Simulation summary

| Formula | Case | Method | Distance between the Ru-Ru neighbours that the load stretches most (at 0% strain) [Å] | Radius of the largest void, to the nearest nucleus (at 0% strain) [Å] |
|---|---|---|---|---|
| the (20-21)[1-210] symmetric tilt grain boundary in hcp Ru | pulled along its normal at 0 K with the lateral lattice held, 44-site bicrystal 2.7 Å across at its narrowest with boundaries 13 Å apart, 450 eV cutoff, strain counted from the clean bicrystal's length | r²SCAN | 2.80 | 2.0 |